compound  theory  remark  thermochemical threshold Eth(0 K) [eV]
the gas-phase dissociative electron attachment e⁻ + GeMe2I2 → GeMe2I + I⁻  PBE0-D3(BJ)//ωB97X-D3(BJ)  not checked against measurements  -0.05